{"compound": "amorphous InGaZnO4 (cooled at 3 K/ps)", "system": "O atom (bonded to 1 In and 3 Ga; to 1 In and 2 Ga without the defect; 2.87 Å from the defect) at an O vacancy (charge +2; the missing O was bonded to 2 In and 2 Ga; nearest metals Ga at 2.0 Å, Ga at 2.3 Å, In at 2.5 Å, In at 2.5 Å and Ga at 3.0 Å)", "method": "HSE06 on r2SCAN geometries", "remark": "such values missed their lab check; a learned potential made the glass", "¹⁷O NMR quadrupolar coupling parameter C_Q [MHz]": -3.12}